Calculations on B on N's site next to C on N's site in h-BN (space group P63/mmc) (at the measured lattice, charge 0, spin 1/2, about C1 symmetry, nucleus: B with 2 N at 1.42 Å and 1 B at 1.60 Å, 1.6 Å from the atom with the most spin) with r²SCAN on HSE06 geometries yield a quadrupole coupling eQVzz/h of ¹¹B of 4.35 MHz and a net spin on the atom (in its Voronoi cell) of 0.056 electrons.